Simulation summary

We ran DFT (r2SCAN) on Mg₇Se₅Te₂ (R3m, No. 160) (uniaxial strain ε = +1% along [112̄0]) and found that its volume is 28.3 Å³ per atom.

We ran DFT (r2SCAN) on Ga₄Al₃P₂As₅ (Imm2, No. 44) (under 4 GPa pressure) and found that its volume is 21.1 Å³ per atom.

When Au₄Ga₃Bi₃ (P3m1, No. 156) (in the Au₄Ga₃Sb₃ lattice) is calculated with DFT (r2SCAN), the density of states within about 0.2 eV of the Fermi level is 0.346 states/eV per atom.

We ran HISS on MnCo₂Ir₂ZnGa₂ (P4mm, No. 99) and found that its calculated band gap is 0.00 eV.

We ran hybrid DFT (HSE06) on Mn₃PtN (P4̄m2, No. 115) and found that its calculated band gap is 0.00 eV.

We ran PBEsol+DMFT on MgCo₂BiO₆ (R3, No. 146) and found that its largest lasting moment of a d shell in the paramagnet is 0.464 μB, its largest instantaneous moment of a d shell is 1.393 μB and its mass enhancement of the quasiparticles is 1.446.

When LuIn2BiTe4 (P2/m) (on the lattice of LaIn2BiTe4) is calculated with DFT (r2SCAN), the mean distance to the nearest neighbour is 3.205 Å and the mean distance from the Lu site to its 6 nearest neighbours is 3.108 Å.

When TiPt7 (I4/mmm) (+1% biaxial strain in the (001) plane, other dimensions held) is calculated with GFN1-xTB (tight binding), the energy relative to the unstrained cell is 4.331 meV/atom and the mean in-plane stress, positive in tension is 3.642 GPa.

We ran DFT-LDA on cubic CaSiO3 perovskite (Pm-3m) (at 9 GPa) and found that its mean electron effective mass is 0.53 electron masses.

We ran DFT (PBEsol) on Al₇P₆Sb (Cm, No. 8) (uniaxial ε_[010] = +1.5%, ε⊥ = 0) and found that its calculated band gap is 0.59 eV.

When LaCN₂Cl (P2₁/m, No. 11) ((001) plane strained biaxially by -3.6%) is calculated with DFT (PBEsol) (remark: without LO-TO splitting), the highest zone-center phonon frequency is 2118 cm⁻¹.

We ran PBEsol+DMFT on TaTiSe₄ (P2/m, No. 10) and found that its largest lasting moment of a d shell in the paramagnet is 0.159 μB, its largest instantaneous moment of a d shell is 1.517 μB and its mass enhancement of the quasiparticles is 1.083.

When Co₃Al₂ (P4/mmm, No. 123) is calculated with optPBE-vdW, the largest spin moment on one atom is 1.795 μB.

We ran hybrid DFT (HSE06) on RuGa2 (Fddd) (+1% biaxial strain in the (001) plane) and found that its longest distance from Ga to its first shell of neighbours is 2.820 Å and its strain normal to the (001) plane is -0.611 %.

When scheelite LuVO₄ (uniaxial strain ε = +2.4% along [100]) is calculated with DFT (PBEsol) (remark: doubtful), the hole mass (harmonic mean over directions) is 1.931 m_e.

We ran r²SCAN+D3(BJ) on Sc₅SbTe₄ (Immm, No. 71) and found that its formation energy is -1.30 eV per atom.

We ran PET-OMAD-S (machine-learned potential) on V₅Ir (Cmmm, No. 65) (remark: without LO-TO splitting) and found that its highest zone-center phonon frequency is 302 cm⁻¹.

When Rb₂Pt₃S₄ (Fmmm, No. 69) ((001) plane strained biaxially by -3%) is calculated with DFT (PBEsol), the energy relative to the unstrained cell is 13.38 meV/atom and the mean in-plane stress, positive in tension is -2.853 GPa.

We ran PET-OMat-S (machine-learned potential) on PdPt (Cmmm, No. 65) and found that its volume is 15.6 Å³ per atom.

We ran DFT (PBEsol) on In5P2AsSb2 (I-4m2) and found that its bulk modulus is 53 GPa.

We ran PBEsol+SOC on MgFe₆As₄ (P6̄m2, No. 187) and found that its net magnetic moment is 0.24 μB per atom.

We ran DFT-LDA on UPt2Sn (P63/mmc) (+0.8% biaxial strain in the (0001) plane) and found that its volume is 20.7 Å³ per atom.

We ran PBEsol+D3(BJ) on Ag₃AuCd₂Ge₂S₄Se₄ (C2, No. 5) (remark: doubtful: it includes the strain energy of another functional's geometry) and found that its formation energy is -0.19 eV per atom.

We ran DFT (r2SCAN) on B₄P₃As (Amm2, No. 38) (in the B₄P₃Sb lattice) and found that its bulk modulus is 117 GPa.